Relaxed structures from a DFT study of interstitial C near the interface of SiO2 on the polar faces of 4H-SiC (model 3)

They can include metastable forms and reference structures, such as a clean host or a free molecule. Learned potentials proposed many of the starting structures, and made any amorphous part.

A periodic cell (C92H8O62Si119, charge +1, net moment 1 μB), relaxed in r2SCAN:
281
Lattice="11.0972 0 0 -0.4268 11.089 0 -0.2774 0.1456 26.3739" pbc="T T T"
C 4.122 4.502 0.595
C 3.267 7.491 0.571
C 0.033 0.061 0.734
C 8.026 0.795 0.656
C 5.024 1.533 0.683
C 1.953 2.192 0.736
C 10.123 3.02 0.715
C 7.132 3.771 0.666
C 1.148 5.229 0.729
C 6.306 6.715 0.746
C 5.503 9.652 0.659
C 9.291 5.973 0.786
C 0.325 8.181 0.776
C 8.502 8.993 0.809
C 2.41 10.418 0.828
Si 3.71 2.759 1.218
Si 2.86 5.746 1.246
Si 9.765 1.27 1.256
Si 6.732 2.034 1.292
Si 0.719 3.506 1.317
Si 8.843 4.249 1.31
Si 5.846 4.988 1.29
Si 8.022 7.212 1.325
Si 5.005 7.948 1.281
Si 4.184 10.892 1.262
Si -0.111 6.464 1.352
Si 2.022 8.665 1.354
Si 10.222 9.455 1.389
Si 7.166 10.193 1.354
Si 1.619 0.553 1.604
C 9.72 1.285 3.187
C 6.718 2.03 3.187
C 3.714 2.769 3.152
C 0.738 3.507 3.215
C 8.846 4.244 3.206
C 5.851 4.988 3.183
C 2.876 5.738 3.163
C -0.106 6.468 3.239
C 8.007 7.225 3.215
C 5 7.95 3.183
C 2.03 8.675 3.246
C 7.155 10.173 3.228
C 4.16 10.898 3.184
C 10.166 9.435 3.269
C 1.606 0.553 3.396
Si 6.29 0.307 3.832
Si 8.429 2.517 3.822
Si 5.427 3.264 3.803
Si 2.45 4.009 3.809
Si 10.556 4.744 3.843
Si 7.567 5.483 3.821
Si 4.575 6.223 3.812
Si 6.715 8.442 3.827
Si 3.733 9.179 3.84
Si 3.335 1.057 3.869
Si 0.301 1.802 3.888
Si 1.601 6.952 3.852
Si 9.716 7.705 3.86
Si 0.756 9.897 3.925
Si 8.869 10.662 3.856
C 6.288 0.304 5.732
C 8.424 2.52 5.728
C 5.43 3.265 5.711
C 2.451 4.009 5.722
C 10.561 4.748 5.744
C 7.567 5.484 5.725
C 4.576 6.226 5.717
C 6.713 8.439 5.724
C 3.728 9.185 5.742
C 3.318 1.055 5.763
C 0.308 1.797 5.773
C 1.599 6.961 5.751
C 9.706 7.705 5.756
C 0.745 9.915 5.801
C 8.856 10.659 5.754
Si 6.71 2.031 6.339
Si 8.853 4.25 6.344
Si 5.855 4.992 6.334
Si 5.008 7.949 6.344
Si 1.598 0.566 6.389
Si 9.701 1.295 6.372
Si 3.73 2.783 6.356
Si 0.746 3.521 6.366
Si 2.876 5.731 6.355
Si -0.11 6.475 6.367
Si 7.994 7.21 6.351
Si 2.025 8.686 6.382
Si 10.129 9.426 6.394
Si 7.144 10.158 6.355
Si 4.16 10.904 6.371
C 6.704 2.027 8.229
C 8.86 4.254 8.235
C 5.851 4.993 8.232
C 7.995 7.212 8.242
C 5.006 7.949 8.234
C 1.59 0.57 8.293
C 9.704 1.293 8.256
C 3.719 2.782 8.251
C 0.75 3.52 8.263
C 2.868 5.74 8.261
C -0.113 6.486 8.265
C 2.012 8.698 8.272
C 10.128 9.43 8.291
C 7.142 10.15 8.251
C 4.149 10.903 8.263
Si 7.994 0.792 8.85
Si 7.146 3.758 8.828
Si 10.974 0.067 8.919
Si 4.988 1.547 8.873
Si 2.026 2.296 8.917
Si 10.14 3.014 8.875
Si 4.143 4.496 8.871
Si 1.151 5.245 8.877
Si 9.275 5.987 8.867
Si 6.29 6.722 8.855
Si 3.3 7.481 8.86
Si 0.311 8.208 8.922
Si 8.426 8.924 8.907
Si 5.431 9.668 8.877
Si 2.44 10.42 8.902
C 7.988 0.779 10.723
C 7.151 3.757 10.698
C 6.291 6.719 10.746
C 10.966 0.071 10.836
C 4.971 1.548 10.771
C 2.03 2.301 10.845
C 10.155 3.007 10.77
C 4.124 4.51 10.794
C 1.137 5.256 10.79
C 9.28 5.989 10.758
C 3.291 7.511 10.752
C 8.431 8.909 10.829
C 5.424 9.655 10.776
C 2.431 10.428 10.807
C 0.31 8.219 10.854
Si 6.708 2.025 11.279
Si 8.873 4.25 11.313
Si 5.869 4.988 11.305
Si 2.851 5.801 11.264
Si 1.581 0.569 11.442
Si 9.652 1.3 11.41
Si -0.138 6.492 11.437
Si 7.99 7.167 11.435
Si 5.005 7.92 11.393
Si 7.137 10.151 11.376
Si 4.149 10.895 11.395
Si 3.733 2.788 11.496
Si 0.75 3.529 11.453
Si 2.02 8.724 11.457
Si 10.119 9.446 11.504
C 6.714 1.982 13.089
C 8.93 4.239 13.142
C 5.909 4.931 13.119
C 2.598 5.952 13.115
C 7.119 10.121 13.248
C 1.577 0.59 13.337
C 9.595 1.299 13.325
C 4.997 7.841 13.296
C 4.169 10.851 13.292
C 0.743 3.524 13.384
C -0.188 6.5 13.358
C 7.965 7.111 13.377
C 2.037 8.751 13.409
C 3.798 2.731 13.516
C 10.111 9.464 13.477
Si 6.304 0.329 13.773
Si 0.198 1.775 13.867
Si 8.287 2.633 13.852
Si 5.672 3.261 13.923
Si 10.515 4.754 13.925
Si 7.575 5.233 13.901
Si 6.713 8.39 13.86
Si 3.337 0.964 13.958
Si 4.91 6.11 14.041
Si 1.404 7.13 14.015
Si 9.624 7.702 14.025
Si 3.822 9.13 13.99
Si 8.746 10.677 13.999
C 3.211 5.313 14.113
Si 0.751 10.001 14.065
Si 2.366 3.663 14.352
C 7.197 3.697 15.122
O 6.407 0.579 15.385
O -0.033 1.729 15.474
H 9.64 7.657 15.506
O 6.691 8.412 15.485
O 3.333 0.792 15.585
O 10.271 4.819 15.556
O 5.408 6.037 15.588
O 1.527 7.16 15.641
O 4.17 9.111 15.627
O 8.423 10.729 15.629
O 0.983 10.135 15.711
O 1.978 3.315 15.907
H 7.225 3.688 16.207
Si 5.528 8.831 16.537
Si 7.083 11.166 16.462
Si 1.924 11.124 16.631
Si 0.824 2.396 16.659
O 3.294 5.947 17.113
Si 4.879 6.135 17.114
Si 10.559 4.788 17.151
Si 1.869 6.668 17.163
O 6.251 10.051 17.316
O 1.495 1.169 17.439
O 7.898 1.267 17.461
O 0.802 5.561 17.546
O -0.194 3.255 17.567
O 5.251 7.638 17.593
O 2.779 10.445 17.803
O 5.517 4.951 17.965
O 9.41 5.523 18.013
O 1.846 7.73 18.376
Si 7.612 1.683 18.98
O 7.053 3.197 19.052
Si 5.742 4.102 19.319
O 10.548 7.608 19.417
Si 2.632 10.479 19.424
Si 9.656 6.241 19.47
O 6.543 0.684 19.695
O 4.482 3.155 19.678
Si 0.962 8.147 19.696
O 9.012 1.61 19.788
O 1.21 9.756 19.796
O 3.88 9.571 19.923
O 3.1 0.895 20.04
O 8.194 6.62 20.013
O 10.443 5.136 20.369
O 6.018 5.166 20.498
O 5.919 7.834 20.504
Si 3.858 2.13 20.786
Si 6.813 6.533 20.841
Si 4.823 8.894 21.05
O 1.422 7.554 21.135
Si 6.302 0.571 21.31
Si 9.067 1.684 21.399
O 5.031 1.485 21.697
O 2.917 2.983 21.776
Si 10.375 4.474 21.845
O 5.63 10.122 21.752
O 9.416 3.181 21.856
O 10.142 0.647 21.997
O 7.618 1.222 21.989
O 3.86 8.078 22.048
O 2.832 5.644 22.094
Si 2.512 7.224 22.291
O 7.172 6.452 22.415
O 0.712 4.109 22.459
Si 2.314 4.207 22.638
O 9.687 5.569 22.793
O 8.743 9.629 23.25
Si 9.507 11.049 23.438
Si 8.309 6.012 23.465
O 2.029 7.576 23.834
O -0.121 11.011 24.106
O 2.724 4.161 24.219
O 8.714 7.287 24.354
Si 8.069 8.741 24.425
O 9.037 0.834 24.452
O 7.804 4.908 24.502
O 6.462 8.607 24.521
O 5.3 4.15 24.595
O 5.969 11.098 24.646
O 7.145 2.432 24.653
O 4.082 6.404 24.749
O 3.966 9.109 24.666
Si 3.171 7.731 25.034
Si 3.93 4.822 25.103
Si 7.597 0.992 25.174
Si 6.773 3.882 25.187
Si 5.391 9.671 25.176
Si 0.822 0.396 25.551
O 1.359 1.971 25.691
O 8.532 9.466 25.787
O 1.746 10.552 25.777
H 4.754 1.662 25.958
H 9.876 3.191 25.99
H 0.815 5.369 26.003
H 6.047 6.858 26.024
H 9.052 6.13 26.073
H 0.045 8.337 26.052

A periodic cell (C92H8O62Si119, charge +1, net moment 1 μB), relaxed in r2SCAN:
281
Lattice="11.0972 0 0 -0.4268 11.089 0 -0.2774 0.1456 26.3739" pbc="T T T"
C 4.126 4.516 0.608
C 3.276 7.504 0.58
C 0.041 0.076 0.738
C 8.033 0.809 0.662
C 5.032 1.548 0.693
C 1.962 2.207 0.742
C 10.133 3.036 0.716
C 7.135 3.783 0.669
C 1.158 5.245 0.735
C 5.506 9.666 0.664
C 9.3 5.992 0.775
C 6.314 6.73 0.751
C 0.337 8.198 0.78
C 8.512 9 0.808
C 2.419 10.434 0.834
Si 3.72 2.773 1.229
Si 9.775 1.287 1.26
Si 6.74 2.048 1.302
Si 0.73 3.522 1.322
Si 8.851 4.266 1.304
Si 5.853 5.003 1.296
Si 2.869 5.762 1.258
Si 8.031 7.225 1.332
Si 5.014 7.963 1.288
Si 4.192 10.908 1.273
Si -0.101 6.481 1.352
Si 2.033 8.681 1.362
Si 10.232 9.47 1.392
Si 7.176 10.205 1.352
Si 1.628 0.568 1.61
C 9.736 1.304 3.19
C 6.734 2.047 3.194
C 3.73 2.786 3.162
C 0.754 3.525 3.219
C 8.861 4.263 3.204
C 5.867 5.006 3.189
C 2.891 5.756 3.172
C -0.091 6.487 3.24
C 8.022 7.242 3.22
C 5.016 7.968 3.189
C 7.171 10.19 3.228
C 4.177 10.916 3.192
C 2.046 8.694 3.253
C 10.182 9.454 3.272
C 1.622 0.572 3.402
Si 6.309 0.325 3.839
Si 8.447 2.536 3.826
Si 5.445 3.282 3.812
Si 2.467 4.027 3.817
Si 10.572 4.763 3.846
Si 7.584 5.501 3.826
Si 4.592 6.242 3.82
Si 6.731 8.46 3.834
Si 3.751 9.198 3.85
Si 3.352 1.075 3.878
Si 0.318 1.82 3.893
Si 1.618 6.972 3.857
Si 9.731 7.726 3.863
Si 0.773 9.916 3.932
Si 8.885 10.681 3.859
C 6.312 0.326 5.74
C 8.447 2.542 5.733
C 5.455 3.285 5.72
C 2.475 4.029 5.728
C 10.583 4.77 5.746
C 7.59 5.506 5.728
C 4.601 6.248 5.722
C 6.734 8.462 5.732
C 3.341 1.076 5.771
C 0.331 1.818 5.778
C 1.623 6.984 5.754
C 9.728 7.731 5.756
C 3.752 9.208 5.752
C 0.77 9.938 5.809
C 8.878 10.681 5.758
Si 8.875 4.273 6.348
Si 5.879 5.014 6.34
Si 1.622 0.589 6.399
Si 9.725 1.316 6.377
Si 6.736 2.052 6.35
Si 3.755 2.803 6.365
Si 0.77 3.542 6.371
Si 2.902 5.753 6.359
Si -0.087 6.501 6.364
Si 8.018 7.234 6.353
Si 5.03 7.971 6.356
Si 2.05 8.707 6.392
Si 10.153 9.451 6.399
Si 7.167 10.182 6.364
Si 4.186 10.928 6.383
C 6.737 2.05 8.247
C 8.886 4.28 8.237
C 5.879 5.017 8.236
C 8.024 7.239 8.243
C 5.03 7.972 8.248
C 1.623 0.598 8.306
C 9.735 1.316 8.26
C 3.754 2.804 8.26
C 0.779 3.545 8.267
C 2.9 5.761 8.257
C -0.084 6.519 8.252
C 2.046 8.722 8.283
C 10.159 9.462 8.297
C 7.171 10.178 8.261
C 4.181 10.932 8.279
Si 7.172 3.784 8.837
Si -0.088 0.099 8.932
Si 8.033 0.817 8.869
Si 5.023 1.576 8.895
Si 2.064 2.326 8.927
Si 10.165 3.038 8.87
Si 4.171 4.519 8.88
Si 1.18 5.283 8.866
Si 9.312 6.016 8.859
Si 6.321 6.745 8.857
Si 3.322 7.492 8.881
Si 0.341 8.236 8.924
Si 8.459 8.953 8.908
Si 5.462 9.692 8.887
Si 2.474 10.446 8.916
C 7.178 3.784 10.712
C 1.161 5.304 10.747
C 9.328 6.023 10.745
C 6.327 6.743 10.746
C 8.043 0.805 10.752
C 5.019 1.581 10.812
C 10.173 3.037 10.76
C 4.158 4.532 10.796
C 3.309 7.504 10.778
C 8.473 8.943 10.823
C 5.46 9.682 10.79
C 2.474 10.459 10.819
C -0.081 0.114 10.855
C 2.072 2.349 10.869
C 0.346 8.257 10.852
Si 6.767 2.048 11.314
Si 8.899 4.291 11.297
Si 5.897 5.014 11.313
Si 2.848 5.784 11.338
Si 9.714 1.341 11.45
Si 0.757 3.6 11.388
Si -0.09 6.532 11.442
Si 8.041 7.196 11.409
Si 5.024 7.939 11.369
Si 7.181 10.173 11.387
Si 4.187 10.925 11.417
Si 1.638 0.612 11.466
Si 3.783 2.835 11.524
Si 2.056 8.75 11.468
Si 10.163 9.485 11.503
C 6.829 1.988 13.13
C 8.916 4.305 13.114
C 5.869 4.982 13.159
C 2.719 5.759 13.213
C 0.788 3.742 13.277
C 8.039 7.141 13.326
C 4.995 7.846 13.281
C 7.173 10.13 13.264
C 4.227 10.885 13.308
C 1.673 0.662 13.361
C 9.727 1.385 13.409
C -0.094 6.567 13.385
C 2.075 8.79 13.41
C 10.166 9.518 13.463
Si 4.517 6.066 13.72
Si 6.365 0.331 13.799
C 4.006 2.737 13.754
C 1.972 4.556 13.806
Si 6.75 8.355 13.802
Si 0.38 1.942 13.875
Si 8.382 2.698 13.88
Si 10.493 4.845 13.893
Si 7.567 5.314 13.883
Si 3.424 0.991 14.04
Si 5.811 3.272 13.952
Si 1.612 7.084 13.996
Si 9.7 7.755 14.004
Si 3.844 9.166 13.959
Si 8.816 10.71 14.019
Si 0.802 10.044 14.061
Si 3.106 3.841 14.961
C 7.266 3.772 15.137
O 6.433 0.486 15.428
O 4.226 5.236 15.407
O 6.725 8.192 15.416
O 0.297 2.037 15.484
O 10.191 4.741 15.519
H 9.669 7.709 15.488
O 1.899 7.171 15.635
O 4.211 9.102 15.587
O 8.454 10.648 15.649
O 3.347 0.734 15.658
O 0.951 10.15 15.725
H 7.268 3.752 16.223
O 2.458 3.322 16.35
Si 5.532 8.609 16.418
Si 7.083 10.983 16.485
Si 1.894 11.096 16.682
Si 1.078 2.517 16.797
Si 4.493 5.747 17.035
Si 10.482 4.832 17.106
O 5.169 7.201 17.148
Si 1.794 6.782 17.213
O 6.273 9.777 17.271
O 0.469 5.956 17.355
O 1.488 1.148 17.517
O 7.867 1.052 17.526
O 0.05 3.438 17.626
O 3.024 5.818 17.626
O 5.326 4.59 17.735
O 2.716 10.399 17.868
O 9.291 5.393 18.05
O 1.75 7.866 18.396
Si 7.553 1.565 19.003
O 6.975 3.075 18.995
Si 5.653 3.971 19.209
O 10.479 7.569 19.45
Si 9.606 6.184 19.467
Si 2.548 10.45 19.486
O 6.484 0.591 19.745
O 4.419 3.07 19.716
Si 0.868 8.168 19.745
O 8.953 1.559 19.81
O 1.109 9.776 19.888
O 8.155 6.598 20.013
O 3.797 9.537 19.983
O 3.03 0.856 20.115
O 5.927 5.182 20.232
O 10.425 5.094 20.36
O 5.86 7.812 20.462
Si 6.734 6.483 20.758
Si 3.805 2.078 20.854
Si 4.77 8.849 21.075
O 1.37 7.55 21.162
Si 6.255 0.511 21.365
Si 9.019 1.656 21.418
O 4.989 1.432 21.751
O 2.878 2.951 21.839
O 9.345 3.165 21.847
Si 10.327 4.444 21.841
O 5.581 10.061 21.801
O 10.13 0.66 22.013
O 7.582 1.169 22.018
O 2.748 5.613 22.11
O 3.837 8.002 22.07
O 7.043 6.292 22.338
Si 2.459 7.197 22.313
O 0.648 4.067 22.494
Si 2.252 4.181 22.68
O 9.613 5.555 22.747
O 8.736 9.647 23.251
Si 8.22 5.98 23.401
Si 9.508 11.059 23.455
O 2.004 7.57 23.86
O -0.117 11.024 24.114
O 8.628 7.279 24.245
O 2.683 4.169 24.255
Si 8.047 8.746 24.407
O 9.036 0.839 24.471
O 7.762 4.916 24.498
O 6.442 8.631 24.518
O 5.268 4.128 24.606
O 7.142 2.44 24.652
O 3.952 9.117 24.67
O 5.959 11.116 24.655
O 4.072 6.404 24.75
Si 3.166 7.734 25.043
Si 3.911 4.824 25.116
Si 7.593 1.004 25.183
Si 6.75 3.883 25.192
Si 5.375 9.689 25.181
Si 0.831 0.41 25.558
O 1.369 1.985 25.696
O 8.554 9.423 25.778
O 1.756 10.568 25.782
H 4.761 1.678 25.967
H 9.89 3.206 25.991
H 0.83 5.386 26.009
H 6.055 6.872 26.029
H 9.056 6.154 26.059
H 0.061 8.356 26.056

A periodic cell (C92H8O62Si119, charge +1, net moment 1 μB), relaxed in r2SCAN:
281
Lattice="11.0972 0 0 -0.4268 11.089 0 -0.2774 0.1456 26.3739" pbc="T T T"
C 4.124 4.491 0.583
C 3.292 7.479 0.611
C 0.044 0.049 0.726
C 8.036 0.785 0.653
C 5.034 1.52 0.68
C 1.964 2.179 0.731
C 10.135 3.008 0.705
C 7.136 3.759 0.656
C 1.163 5.218 0.726
C 6.319 6.706 0.744
C 5.518 9.641 0.667
C 9.304 5.964 0.769
C 0.344 8.169 0.772
C 8.517 8.979 0.801
C 2.422 10.405 0.824
Si 9.777 1.259 1.25
Si 3.72 2.746 1.212
Si 6.741 2.022 1.288
Si 0.731 3.494 1.312
Si 8.853 4.238 1.293
Si 5.853 4.977 1.28
Si 2.873 5.731 1.256
Si -0.098 6.453 1.344
Si 8.036 7.2 1.321
Si 5.027 7.939 1.3
Si 4.195 10.88 1.264
Si 2.036 8.655 1.364
Si 10.237 9.442 1.383
Si 7.182 10.181 1.352
Si 1.63 0.539 1.599
C 3.727 2.754 3.146
C 9.735 1.269 3.179
C 6.731 2.015 3.18
C 0.751 3.492 3.208
C 8.859 4.231 3.192
C 5.863 4.975 3.174
C 2.89 5.722 3.166
C -0.092 6.454 3.231
C 8.022 7.212 3.21
C 5.019 7.937 3.192
C 7.172 10.158 3.226
C 4.174 10.882 3.183
C 2.045 8.661 3.25
C 10.183 9.42 3.264
C 1.62 0.536 3.391
Si 6.306 0.292 3.829
Si 8.444 2.502 3.811
Si 5.442 3.25 3.796
Si 2.463 3.994 3.806
Si 10.569 4.73 3.834
Si 7.581 5.469 3.811
Si 4.59 6.209 3.812
Si 6.731 8.427 3.832
Si 3.749 9.163 3.845
Si 3.349 1.041 3.864
Si 0.316 1.785 3.881
Si 1.615 6.938 3.851
Si 9.731 7.691 3.855
Si 0.772 9.88 3.926
Si 8.886 10.646 3.851
C 6.305 0.286 5.728
C 8.442 2.503 5.713
C 5.448 3.249 5.701
C 2.467 3.993 5.713
C 10.576 4.732 5.732
C 7.582 5.469 5.712
C 4.593 6.211 5.712
C 1.616 6.945 5.748
C 6.726 8.422 5.73
C 3.745 9.166 5.745
C 8.874 10.638 5.749
C 3.334 1.037 5.755
C 0.325 1.776 5.765
C 9.723 7.689 5.751
C 0.766 9.893 5.803
Si 6.73 2.015 6.328
Si 3.747 2.767 6.343
Si 8.867 4.234 6.329
Si 5.872 4.978 6.325
Si 8.011 7.194 6.345
Si 1.617 0.544 6.385
Si 9.717 1.275 6.36
Si 0.76 3.502 6.353
Si 2.894 5.715 6.35
Si -0.092 6.459 6.361
Si 5.019 7.929 6.355
Si 2.046 8.663 6.391
Si 10.149 9.407 6.393
Si 7.161 10.142 6.353
Si 4.175 10.886 6.368
C 9.719 1.268 8.242
C 6.727 2.011 8.216
C 3.739 2.765 8.228
C 0.762 3.497 8.242
C 8.871 4.236 8.215
C 5.867 4.981 8.217
C 2.89 5.72 8.247
C 8.015 7.197 8.234
C 7.161 10.133 8.248
C 1.612 0.543 8.288
C -0.088 6.469 8.257
C 5.013 7.927 8.255
C 2.042 8.67 8.291
C 10.152 9.41 8.294
C 4.165 10.883 8.259
Si 8.012 0.774 8.848
Si 5.01 1.532 8.847
Si 10.146 2.992 8.846
Si 7.154 3.747 8.814
Si 9.297 5.967 8.844
Si 10.994 0.052 8.913
Si 2.046 2.275 8.889
Si 4.16 4.48 8.857
Si 1.183 5.221 8.859
Si 6.312 6.705 8.854
Si 3.308 7.436 8.909
Si 0.341 8.189 8.928
Si 8.448 8.907 8.902
Si 5.45 9.651 8.873
Si 2.462 10.393 8.915
C 8.004 0.762 10.73
C 4.999 1.535 10.731
C 10.14 2.98 10.731
C 7.148 3.754 10.684
C 1.173 5.211 10.744
C 9.309 5.966 10.728
C 6.32 6.713 10.745
C -0.109 0.06 10.831
C 2.049 2.283 10.801
C 4.148 4.481 10.755
C 3.296 7.429 10.847
C 8.463 8.898 10.824
C 5.447 9.646 10.767
C 2.458 10.397 10.837
C 0.35 8.194 10.874
Si 6.722 2.02 11.266
Si 8.867 4.232 11.277
Si 5.864 4.987 11.3
Si 1.604 0.57 11.428
Si 9.668 1.285 11.417
Si 3.764 2.771 11.437
Si 0.732 3.497 11.371
Si 2.852 5.677 11.4
Si -0.086 6.431 11.371
Si 8.037 7.15 11.412
Si 5.028 7.919 11.387
Si 7.161 10.129 11.382
Si 4.187 10.904 11.374
Si 2.054 8.687 11.523
Si 10.159 9.432 11.491
C 6.716 2.019 13.079
C 8.859 4.238 13.098
C 5.799 5.017 13.133
C 1.599 0.662 13.317
C 0.685 3.502 13.253
C 2.715 5.627 13.341
C -0.009 6.358 13.258
C 5.027 7.902 13.275
C 7.153 10.1 13.268
C 4.243 10.96 13.253
C 9.609 1.294 13.36
C 3.798 2.779 13.424
C 8.081 7.096 13.353
C 10.19 9.459 13.453
C 2.159 8.949 13.565
Si 6.369 0.366 13.775
Si 10.465 4.697 13.839
Si 4.542 6.163 13.85
C 1.393 6.267 13.847
Si 3.37 1.042 13.92
Si 0.215 1.83 13.858
Si 8.267 2.654 13.857
Si 5.635 3.31 13.883
Si 7.517 5.269 13.875
Si 6.779 8.33 13.853
Si 2.373 3.87 13.987
Si 9.811 7.647 13.955
Si 3.989 9.297 13.975
Si 8.794 10.648 13.992
Si 0.764 10.14 14.08
Si 1.872 7.671 14.767
C 7.149 3.737 15.101
O 6.515 0.573 15.393
H 9.945 7.602 15.438
O 3.4 0.799 15.541
O 0.082 1.994 15.477
O 10.161 4.83 15.465
O 4.638 5.96 15.476
O 6.76 8.156 15.478
O 2.124 3.665 15.625
O 4.403 9.286 15.577
O 8.513 10.658 15.63
O 0.873 10.361 15.734
H 7.154 3.736 16.186
O 2.277 7.866 16.289
Si 1.063 2.76 16.513
Si 5.64 8.732 16.501
Si 7.176 11.105 16.457
Si 2.333 0.22 16.617
Si 10.589 5.062 17.008
Si 4.675 6.028 17.088
O 0.607 6.213 17.064
O 1.719 1.546 17.339
O 6.416 9.918 17.282
O 7.961 1.205 17.465
O 0.194 3.689 17.51
O 5.177 7.53 17.481
Si 1.969 6.852 17.563
O 5.542 4.851 17.742
O 3.176 5.809 17.651
O 2.564 10.496 17.831
O 9.431 5.625 17.981
Si 7.614 1.663 18.958
O 7.042 3.175 18.987
O 1.857 7.573 18.972
Si 5.712 4.077 19.163
O 4.451 3.13 19.529
Si 9.566 6.298 19.471
O 10.417 7.697 19.532
Si 2.51 10.531 19.457
O 6.536 0.667 19.663
O 9 1.613 19.789
O 8.071 6.644 19.948
O 3.793 9.635 19.894
O 1.099 9.826 19.913
Si 0.781 8.233 20.003
O 3.005 0.95 20.058
O 5.905 5.186 20.32
O 10.36 5.175 20.345
O 5.759 7.823 20.558
Si 3.826 2.197 20.715
Si 6.692 6.521 20.787
Si 4.684 8.934 21.057
Si 6.256 0.589 21.275
Si 9.033 1.684 21.399
O 1.065 7.749 21.516
O 5.009 1.554 21.618
O 2.946 3.134 21.687
O 5.526 10.154 21.737
O 9.365 3.19 21.838
Si 10.326 4.482 21.814
O 10.124 0.665 22
O 7.583 1.205 21.971
O 3.643 8.208 22.049
O 2.672 5.776 22.094
O 7.09 6.345 22.347
O 0.672 4.101 22.402
Si 2.34 7.33 22.427
Si 2.269 4.286 22.595
O 9.642 5.567 22.771
O 8.744 9.634 23.24
Si 8.244 5.988 23.416
Si 9.507 11.053 23.438
O 1.973 7.593 24.005
O -0.117 11.014 24.097
O 2.706 4.206 24.168
O 8.649 7.273 24.284
Si 8.058 8.741 24.404
O 9.035 0.828 24.455
O 7.768 4.902 24.483
O 6.451 8.619 24.501
O 7.141 2.423 24.643
O 5.276 4.123 24.586
O 3.965 9.103 24.695
O 5.96 11.101 24.653
O 4.09 6.408 24.752
Si 3.917 4.821 25.086
Si 3.19 7.728 25.108
Si 7.595 0.988 25.175
Si 6.754 3.868 25.178
Si 5.392 9.672 25.185
Si 0.833 0.387 25.545
O 1.373 1.962 25.684
O 8.546 9.431 25.774
O 1.756 10.542 25.773
H 4.762 1.646 25.955
H 9.891 3.176 25.98
H 0.837 5.361 26.001
H 6.055 6.858 26.023
H 0.074 8.327 26.048
H 9.061 6.127 26.053
